Simulation summary

formula & space group & functional & formation energy from the elements [eV per atom] \\
\hline
Y3CrC3 & Cmcm & PBEsol & -0.36 \\